1. CaMn₂Sb₂ [P3̄m1], neutral Sb vacancy defect, -2.4% biaxial epitaxial strain on (0001) (ordered-phase indexing), 30-atom simulation cell: LDA (remark: doubtful) density of states N(E) averaged over approximately EF ± 0.4 eV 0.510 states/eV per atom, spin polarization near EF 2.12 %
2. Ti2NbSnS8 [P-1]: PBE+D3(BJ) (remark: doubtful) density of states N(E) averaged over approximately EF ± 0.4 eV 0.328 states/eV per atom
3. Sc2GaBi3 [P-6m2], neutral Bi vacancy (7-fold site), 24-atom cell: PBE density of states N(E) averaged over approximately EF ± 0.4 eV 0.598 states/eV per atom
4. ZrMoS₄ [P6̄m2]: PBE (remark: doubtful: the average over energy may be far from the value at the Fermi level itself, and can even change the other way) density of states N(E) averaged over approximately EF ± 0.4 eV 0.182 states/eV per atom
5. ZrCuSiP [P4/nmm], neutral native P interstitial, 32-atom supercell: LDA density of states N(E) averaged over approximately EF ± 0.4 eV 0.310 states/eV per atom
6. Co₃Pt₂Ni₃ [Pmmm], Pd incorporated on the Ni sublattice (site 2 of 3), 16.7% Pd doping: PBE density of states N(E) averaged over approximately EF ± 0.4 eV 1.209 states/eV per atom, spin polarization near EF -60.55 %, total spin magnetic moment of the cell 16.59 μB, max. atomic spin moment ms 1.848 μB
7. MgCuSn [F-43m]: LDA density of states N(E) averaged over approximately EF ± 0.4 eV 0.317 states/eV per atom
8. Si₂CGe [Pmc2₁]: PBE density of states N(E) averaged over approximately EF ± 0.4 eV 0.104 states/eV per atom
9. TiPt₂S₂Se₄ [P3m1], As incorporated on the Se sublattice (site 4 of 4), 25% As doping: LDA (VWN) density of states N(E) averaged over approximately EF ± 0.4 eV 0.442 states/eV per atom
10. FeCoB₂ [I4̄m2]: PBEsol density of states N(E) averaged over approximately EF ± 0.4 eV 0.599 states/eV per atom, spin polarization near EF -37.50 %, max. atomic spin moment ms 1.431 μB
11. Ti₈C₅ [R3̄m], N incorporated on the C sublattice (site 2 of 3), 1 of 10 replaced: PBE density of states N(E) averaged over approximately EF ± 0.4 eV 0.491 states/eV per atom
12. rock-salt TiC [Fm-3m], B substituting for C, 1 in 16: LDA density of states N(E) averaged over approximately EF ± 0.4 eV 0.177 states/eV per atom